formula, symmetry, system, functional, remark, result, observed
triclinic GaInP2, "P1, triclinic", -, HSE, -, calculated largest E_g near the Fermi energy 1.857 eV; calculated HOMO-LUMO energy gap ΔE_HL 1.857 eV, "Ga0.5In0.5P (alloy, F-43m): band gap = 1.9 eV (298 K, direct, random alloy (disordered Ga/In))"
Cd3Hg2S4Se, I-4m2, "(100) surface, 4.2 Å film", DFT-LDA, -, E_vac − E_VBM 5.68 eV, -
C15 TaV2, Fd-3m, "Pb substituting for Ta, 1 in 8", DFT-LDA, doubtful: it includes the strain energy of another functional's geometry, substitution energy 1.35 eV, -
orthorhombic TaZrCrC3 (010), "Imm2, orthorhombic", film thickness 8.9 Å, PBEsol+DMFT, -, calculated electronic band gap 0.00 eV, -
monoclinic Fe4Cs7F15, "P2_1/c, monoclinic", -, MGGAC, -, maximum site-projected spin moment 3.745 μ_B, -
rhombohedral SnLa2SrO6, "R-3, rhombohedral", "Ba atom occupying a Sr lattice site, substituted fraction x = 1/4", MS0, doubtful: it includes the strain energy of another functional's geometry, substitution energy 0.77 eV, -
monoclinic V2MgSe4, "C2/m, monoclinic", -, rMS-RPBEl, doubtful: it includes the strain energy of another functional's geometry, E_f -0.78 eV/atom, -
Ba3CaTe4, Cmmm, "Sb substituting for Te (next to 5 Ba and 1 Ca), 1 in 16", HSE, doubtful: it includes the strain energy of another functional's geometry, substitution energy 2.66 eV, -